Simulation summary

Within HSE, an As self-interstitial (Asᵢ) in zinc-blende GaAs (charge 0, spin 1/2, about Cs symmetry, nucleus: As with 4 Ga at 2.42 to 2.46 Å, 4.03 Å from the atom with the most spin, mean of 2 alike) is found to have a quadrupole coupling eQVzz/h of ⁷⁵As of -13.2 MHz, a field-gradient asymmetry η of 0.87, a net spin on the atom (in its Voronoi cell) of 0.011 electrons, a net s spin on the atom (in its PAW sphere) of 0.001 electrons and a net p spin on the atom (in its PAW sphere) of 0.005 electrons.